Calculated properties

Task: estimate the r2SCAN result for an O atom (bonded to 3 In; 2.93 Å from the defect) at interstitial H (charge +1; as a hydroxyl; nearest metals Zn at 2.5 Å, In at 2.6 Å, In at 2.6 Å, In at 2.7 Å and In at 3.1 Å) in a-InZnO (In:Zn = 1:1) (remark: not checked against measurements; a learned potential made the glass; includes a lasting rearrangement of the glass; without the cell's charged background, about 0.2 eV higher per unit of positive charge; with the core hole its sign may differ).
Answer: initial-state ΔBE(O 1s) vs. the O mean in the defect-free film -0.19 eV and initial-state O 1s core-level shift (CLS) from the same atom's binding energy in the pristine structure -0.20 eV

Q: What does binary-encounter-Bethe (BEB) theory on G0W0 levels//ωB97X-D3(BJ) give for gaseous HfF3(NH2) (name: amidotrifluorohafnium) (remark: not checked against measurements)?
A: The electron collisional ionisation rate coefficient in a Maxwellian plasma with kT_e = 2 eV is 9e-17 m³/s, the electron collisional ionisation rate coefficient in a Maxwellian plasma with kT_e = 3 eV is 9.5e-16 m³/s, the electron collisional ionisation rate coefficient in a Maxwellian plasma with kT_e = 5 eV is 8e-15 m³/s and the electron collisional ionisation rate coefficient in a Maxwellian plasma with kT_e = 10 eV is 5.1e-14 m³/s.

Q: What does binary-encounter-Bethe (BEB) theory on G0W0 levels//ωB97X-D3(BJ) give for gaseous OsOCl2 (name: dichlorooxoosmium) (remark: not checked against measurements)?
A: The peak value of the total electron ionisation cross-section Q_ion is 13.6 Å² and the electron ionization (EI) cross-section peak energy is 74 eV.

Q: What does PBEsol give for an isolated Si adatom on Mo(100)?
A: The distance to the closest Mo atom at the transition state for the easiest surface hop is 2.39 Å, the transition-state height above the clean surface's topmost atom, for the lowest-barrier hop is 0.94 Å, the q_Bader(TS), lowest-barrier hop is -0.30 e and the magnitude of the adatom's Hirshfeld spin moment at the transition state of the lowest-barrier hop is 0.00 μ_B.

Task: estimate the spin-polarized r2SCAN+rVV10 on geometries relaxed without spin result for a shorted capacitor of polar (Pca21) Hf0.5Zr0.5O2 (001) between RuAl(110) electrodes (8 cation planes thick, ordered alloy, CsCl-type RuAl strained to fit the film, abrupt single-domain model, polarization counted from cubic fluorite, with 1/2 N added for each outermost cation at its top interface, polarized away from the top interface) (remark: not checked against measurements; includes any change in the interface's reconstruction).
Answer: ΔE(stoichiometric → N-rich interface), with N taken from N2 at 0 K, uncorrected -1.01 eV per N added

Q: What does DD-PBE0 on HSE06 geometries give for the Sc-Ti pair (ScZr–TiZr) in monoclinic ZrO2 (P2_1/c) (charge 0, spin 1/2, about C1 symmetry, nucleus: Zr with 7 O at 2.06 to 2.26 Å, 2.26 Å from the atom with the most spin) (remark: a lower, rearranged state exists; the isotropic part lacks core polarization)?
A: The b(⁹¹Zr) (axial hf coupling, A∥ = a + 2b) is 0.42 MHz.

Q: What does r2SCAN give for N on C's site with added H near the interface of SiO2 on the polar faces of 4H-SiC (3.9 Å into the 4H-SiC from interface 1, the Si face, (0001), of 4H-SiC against SiO2) (remark: one site in one model; not checked against measurements)?
A: The energy released on binding a free H atom, with the defect in charge state +1 both before and after is -0.23 eV.

Q: What does RPBE-D3//r2SCAN+rVV10 give for XeF2 adsorbed on Si(111), with one Cl on each top Si atom (coverage 0.87 per nm², reacted: split into Xe (unbound) and 2 × F (on Si), 2 Xe-F bonds opened) (remark: not checked against measurements; other products may be lower)?
A: The E_ads for reactive adsorption from the gas phase (negative if exothermic) is -4.16 eV.

Q: What does LAK on r2SCAN geometries give for a Zn atom (bonded to 4 O; 3.11 Å from the defect) at an O vacancy (charge 0; the missing O was bonded to 2 In and 2 Zn; nearest metals Zn at 1.8 Å, In at 2.2 Å, In at 2.2 Å, Zn at 2.4 Å and Zn at 3.1 Å) in a-InZnO (In:Zn = 1:3) (remark: such values missed their lab check; a learned potential made the glass; it may ionize in a larger cell)?
A: The ⁶⁷Zn quadrupolar coupling constant C_Q is -18.0 MHz.

Q: What does r2SCAN+rVV10 give for the reaction Si-O + HBr → Si-Br + H-O of one molecule with one Si-O bond in a-SiO2 (normal density, bond-switching model) (one representative site, d(Si–O) = 1.6 Å, ∠Si–O–Si = 147°, attacked Si bound to 4 O, leaving O to 2 Si) (remark: the glass is a bond-switching model; the highest of 3 saddles; the attacked bond doesn't fully break; a higher saddle may lie on the way)?
A: The ΔZPE‡ relative to the separated gas molecule and glass host is 0.13 eV.

Task: estimate the r2SCAN+rVV10 result for a surface Al atom (bonded to 3 O, and to I of the adsorbate; 0.2 Å above the adsorbate-free surface's top heavy atom) beside intact adsorbed HI on clean α-Al2O3(0001) slab (0.73 nm⁻² coverage) (remark: at best metastable, as a reacted form is lower).
Answer: length of the Al–O bond 1.70 Å and surface–adsorbate Al–I bond length 2.81 Å

Q: What does HSE06 give for interstitial H near the SiO2/Si0.75Ge0.25(110) interface, with the Si0.75Ge0.25 strained to Si (z = 4.3 Å into a-SiO2 (z = 0 at interface 1), nearest bonded atoms 1 Si at q = +1 and 1 Si at q = -1) (remark: one site in one model; its rebonding leaves an atom further out short of a bond)?
A: The net spin moment of the cell at charge +1 is 0.00 μ_B, the distance from the H atom to its nearest bonded neighbor, Si, in the +1 charge state is 1.469 Å and the partial charge of the hydrogen atom from intrinsic atomic orbitals, charge state +1 is -0.14 e.

Q: What does HISS give for substitutional copper (Cu_Ga) near the interface in an amorphous Al2O3-on-InGa3Zn2O8 stack, both layers amorphous (site in the amorphous InGa3Zn2O8 film, 0.4 Å off interface 1, CN = 4 (O)) (remark: one site in one model; a metastable level in HSE06; the glass itself may hold the carrier; includes a wider rearrangement of the stack; involves a charge at which the stack's own anions bond to each other; not converged with the cell's size; an unsure charge correction; a broken-symmetry spin state; its depth differs with its charge)?
A: The Et − Ev (+4/+3), a-InGa3Zn2O8 is 3.65 eV.

Task: estimate the DD-RSH-CAM result for Hf on Al's site in Al4Sb3As (P-43m) (an ordered alloy).
Answer: nearest-neighbour Hf–As distance, charge state +1 2.63 Å and displacement of Hf from the lattice site in charge state +1 0.10 Å

Q: What does B2GP-PLYP-D3(BJ)//ωB97X-D3(BJ) give for gaseous SbMe2(NiPr2) (name: (diisopropylamido)dimethylantimony) (remark: not checked against measurements)?
A: The vertical ionization energy is 7.34 eV.

Q: What does optB88-vdW on rev-vdW-DF2 geometries give for an ordered monolayer of the alcohol C4H10O (R-OH → RO* + H*, R = butyl, H* on a surface anion) on bare rutile TiO2(110) (molecular coverage 5.23 nm⁻², 2 per periodic cell) (remark: not checked against measurements; sensitive to the slab's thickness; not every molecule is bonded to the surface; protons moved, so the layer isn't quite the equation's product)?
A: The per-molecule reaction energy ΔEr (from the uncoated surface and gaseous reactant, ΔEr < 0 favorable) is -1.36 eV.

Task: estimate the rev-vdW-DF2 result for the band of the O-H stretch of weakly hydrogen-bonded OH bonded to Ga (one mode per cell) at the reacting site after the step O-ZrCl3* + H2O → O-ZrCl2(OH)* + HCl (earlier: ZrCl4 binds at O-H and loses Cl as HCl) on OH-terminated amorphous InGaZnO4 (6.9 OH nm⁻²) (slab model with a cell area of 1.2 nm²) (remark: not checked against measurements; one small patch, and a learned potential made the glass; other bonds also changed, which the equation doesn't show; the product may have lower forms).
Answer: out-of-plane IR intensity per cell 1.6 km/mol

Q: What does PBEsol ΔSCF on r2SCAN geometries give for the vacancy-H pair (V_Se–H_i) in cubic ZnSe (charge +1, atom: Se with 4 Zn at 2.37 to 2.49 Å, 4.0 Å from the defect) (remark: such values missed their lab check, which had only other elements)?
A: The Se 3d core-level binding energy shift from the defect-free crystal is 0.45 eV.

Q: What does HSE06 on r2SCAN geometries give for an O atom (bonded to 3 In; 2.71 Å from the defect) at an O vacancy (charge 0; the missing O was bonded to 4 In; nearest metals In at 2.0 Å, In at 2.2 Å, In at 2.5 Å, In at 2.5 Å and In at 3.4 Å) in amorphous In2O3 (remark: such values missed their lab check; a learned potential made the glass; it may ionize in a larger cell)?
A: The C_Q(¹⁷O) is 4.82 MHz.

Task: estimate the PBEsol on HSE06 geometries result for the Sr-Li pair (Sr_Hf–Li_i) in monoclinic HfO2 (charge 0, spin 1/2, about C1 symmetry, nucleus: O with 3 Hf at 2.03 to 2.13 Å, 2.77 Å from the atom with the most spin) (remark: this charge is never the stable one).
Answer: Fermi contact hyperfine coupling a_iso of ¹⁷O -2.27 MHz, electron–nuclear dipolar coupling constant T for ¹⁷O (A∥ = A_iso + 2T) -4.71 MHz and spin density integrated over the atom's Voronoi cell 0.028 electrons

Q: What does r2SCAN give for C bound to the Hf vacancy in cubic HfN (Fm-3m) (1-fold N-coordinated C, matrix N moved away from the lattice positions) (remark: rough, from a coarse k-mesh)?
A: The relaxation volume ΔV_rel is 3.3 Å3.

Task: estimate the r2SCAN+rVV10 result for a single Cu adatom at a close-packed step of Pt(100) (remark: this method missed its lab check on barriers; the program warned about an electronic state).
Answer: activation energy for adatom hopping on the upper terrace 0.821 eV, edge-diffusion activation barrier at the lower step edge (hop mechanism) 0.589 eV, E_hop for descent over the step (from the upper edge) 0.904 eV, step-edge (Ehrlich–Schwoebel) barrier for interlayer hopping, descent saddle minus terrace saddle 0.129 eV, push-out barrier for step descent, from the upper edge 1.141 eV and ES barrier for descent by exchange, E_saddle(step) − E_saddle(terrace) 0.366 eV

Task: estimate the HISS result for interstitial Cl in amorphous In-Ga oxide (In:Ga = 1:5) (mean over sites) (remark: a learned potential made the glass; not checked against measurements; a lower hop is often missed; one hop doesn't show how mobile it is).
Answer: minimum migration barrier for a single Cl hop in the -1 charge state 1.36 eV

Q: What does PBEsol on HSE06 geometries give for the Hf-Y pair (HfLa–YLa) in hexagonal La2O3 (charge 0, spin 1/2, about C1 symmetry, nucleus: Hf with 6 O at 2.10 to 2.16 Å, part of the defect, 3.78 Å from the atom with the most spin)?
A: The spin density integrated over the atom's Voronoi cell is 0.004 electrons.

Task: estimate the HISS result for an O vacancy with added S near the interface of orthorhombic Hf0.5Zr0.5O2(100) on amorphous SiO2 (0.7 Å into the orthorhombic Hf0.5Zr0.5O2 from interface 1) (remark: one site in one model; a lower state of another sort isn't counted; not checked against measurements).
Answer: passivation reaction energy (negative if exothermic) exchanging atoms with orthorhombic S8 (Fermi level at mid-gap of orthorhombic Hf0.5Zr0.5O2) 1.86 eV and passivation reaction energy (negative if exothermic) from H2S, releasing H2 (Fermi level at mid-gap of orthorhombic Hf0.5Zr0.5O2) 2.35 eV

Q: What does rev-vdW-DF2//r2SCAN+rVV10 give for H/c-TaN(100) (cubic phase) with 20.8 H atoms nm⁻² adsorbed on the originally clean surface (in-plane supercell area: 0.77 nm2) (remark: a rebuilt layer, which a real surface needn't reach; r2SCAN+rVV10's magnetism here may be an artefact; the slab may be too thin; the starting surface has a lower form)?
A: The work function is 4.50 eV and the work function change upon surface modification is 0.98 eV.

Task: estimate the RPBE on rescaled r2SCAN geometries result for cleavage along the (10-10) plane of hexagonal HfB2 (P6/mmm) (AlB2 structure, interlayer spacing of 0.91 Å at the cleavage plane before separation, one face Hf-terminated and the other B-terminated) (remark: not checked against measurements).
Answer: Griffith work of fracture after relaxation in a 1×1 in-plane cell (both fracture surfaces together) 7.60 J/m², sum of the unrelaxed surface energies of the two cleavage faces (γ1 + γ2) 8.61 J/m² and maximum traction under rigid separation (estimated at the r2SCAN peak-traction opening) 54.1 GPa

Task: estimate the result of a mean-field microkinetic model on rev-vdW-DF2 (worse than guessing on published processes) for thermal (non-plasma) ALD of NiSi on Ni/Si-terminated NiSi(010), b < a < c, using NiCl2(tmeda) and then SiH4 (doses: 10 Pa for 2 s then 100 Pa for 10 s, with 5 s purges, tmeda: tetramethylethylenediamine) (remark: this model missed its lab check; growth from the precursor alone may be false; the model has no sink for the precursor's carbon, so any that stays limits growth; some by-products' volatility is assumed; saturation is unsure, as dense layers rebuild the surface; self-limited growth, off the film's composition; the amount may depend on the film's assumed reach).
Answer: net growth per cycle (GPC) of Ni at 100 °C 15 atoms/nm², net growth per cycle (GPC) of Si at 100 °C 30 atoms/nm², net growth per cycle (GPC) of Ni at 200 °C 18 atoms/nm², net growth per cycle (GPC) of Si at 200 °C 35 atoms/nm², net growth per cycle (GPC) of Ni at 300 °C 24 atoms/nm² and net growth per cycle (GPC) of Si at 300 °C 47 atoms/nm²

Q: What does harmonic transition-state theory on optB88-vdW//rev-vdW-DF2 give for the surface reaction CH3CH2I_ads → CH3CHI_ads + H_ads on Ru(0001) with 5.9 × 10¹⁴ cm⁻² of preadsorbed CH3 (periodic surface cell of 1.02 square nanometres) (remark: the same calculation in rev-vdW-DF2 missed its lab check on clean surfaces' barriers; the barrier may be too high, as the path starts above the reactants' lowest state; any barrier to entering the layer is left out)?
A: The decadic logarithm of the reactive sticking coefficient at 300 °C in the absence of blocking by the layer is -3.6.

Q: What does PBEsol give for hexagonal SiC (P6_3mc) (wurtzite, (10-10)[-12-10] shear, all other stress components relaxed)?
A: The true shear stress at a shear strain of 1.4% is 2.75 GPa, the true shear stress at a shear strain of 3.5% is 6.83 GPa, the true shear stress at a shear strain of 7% is 13.4 GPa, the true shear stress at a shear strain of 10.5% is 19.5 GPa, the true shear stress at a shear strain of 14% is 24.9 GPa and the true shear stress at a shear strain of 17.5% is 29.3 GPa.

Q: What does ωB97M-V/C-PCM//B3LYP-D4 give for the aqueous YCl2(H2O)-OY(OH)2(H2O) + H2O2 reaction (Y–O cleaved, etchant O–O bond preserved, Y2O3 cluster model) (3 additional explicit H₂O, etchant at 1 mol L⁻¹, path starting with binding of the new group at the metal center) (remark: this method missed its lab check; the change with temperature is unreliable; the metal has fewer neighbors than in many solids, so may react far more easily than its film; the metal may hold too few waters; ωB97M-V's barriers on metals are below measured ones; forms with a further bridge, which can be much lower, were left out)?
A: The per-bond log10 TST rate (rate in s⁻¹) for 1 M etchant at T = 80 °C is 3.8.

Q: What does PBEsol on HSE06 geometries give for Cu at a substitutional site (CuGe) in diamond-cubic Ge (Fd-3m) (at the measured lattice, charge -1, spin 1, about C3v symmetry, nucleus: Ge with 1 Cu at 2.31 Å and 3 Ge at 2.45 Å, 2.31 Å from the atom with the most spin) (remark: the ground state is unsure; probably depends on the cell's size; sensitive to the k-mesh; rough, as it's sensitive to the k-mesh; the isotropic part lacks core polarization)?
A: The a_iso(⁷³Ge) is 2.83 MHz and the ⁷³Ge axial hyperfine parameter b (defined by A∥ = a + 2b) is 0.06 MHz.